According to r²SCAN+rVV10, NaRu2P2 [I4/mmm] has a density of 6.24 g/cm³, a cohesive energy of 5.01 eV/atom and a states at Fermi level of 0.472 per eV per atom.
According to G₀W₀@r²SCAN, with the vacuum from r²SCAN, the (001) face of TlBi2ReO8 [C2/m, no. 12] has an ionisation energy by G0W0 of 8.64 eV and an electron affinity by G0W0 of 5.13 eV.
At the r²SCAN+rVV10 level, BiRu2Mo4Se8 [P-1, no. 2] (remark: the magnetic order is undecided) shows a net magnetic moment of 0.03 μB per atom.
According to r2SCAN, MgB2H2F6 [R-3] has a density of 2.03 g/cm³, an energy above competing phases of 29 meV/atom and a cohesive energy of 4.71 eV/atom.
According to PBE0, Sc3GaO6 [R-3, no. 148] has a calculated least direct gap of 7.15 eV and a density of 4.41 g/cm³.
According to PBEsol, HfO2: the (−111) surface of monoclinic HfO2 with 1 N, 1 O and 2 H added, structure 222152 has an energy from the start of -4.15 eV.
At the r²SCAN+rVV10 level, Li3HoCl6 [P321, no. 150] shows a volume of 20.9 Å³ per atom.
According to HSE06, KAlTe2 [C2/c, no. 15] has a calculated band gap of 2.84 eV.
According to rev-vdW-DF2, wolframite-type MgWO4 has a density of 6.80 g/cm³ and an energy above competing phases of -100 meV/atom. When it is measured, the density is 6.89 g/cm³.
At the r2SCAN level, W6Mo2ReGa [P4/nmm, no. 129] shows a volume of 15.6 Å³ per atom.
According to r²SCAN+rVV10, SrScSb [I4/mmm, no. 139] has a calculated band gap of 0.00 eV.
At the PBEsol level, Si: the Si(001) surface with 1 N and 3 H added, structure 39aef1 shows an energy from the start of 0.61 eV.